| formula | symmetry | system | functional | result |
|---|---|---|---|---|
| monoclinic Zn2InAl3O8 | Cm, No. 8 | - | PBEsol | average volume per atom 10.5 Å³ per atom |
| orthorhombic SnGe9 | Imm2, No. 44 | +0.75% uniaxial strain along [100] | PBEsol | lattice parameter a 4.111 Å; unit-cell edge length b 20.40 Å; lattice parameter c 5.753 Å; density ρ 5.316 g/cm3; mean nearest-neighbor separation 2.478 Å; shortest Ge–X distance (X in the first shell) 2.462 Å |